Simulation summary

Within GGA-PBEsol, KNbO3 perovskite ((111) film at +2% biaxial strain, space group Cm, pseudocubic axes a ≤ b ≤ c) (remark: not checked against measurements) is found to have an average a-axis polar displacement of niobium atoms of 0.126 Å, an average Nb polar off-centering along b of 0.125 Å and an average polar displacement of Nb along c of 0.125 Å.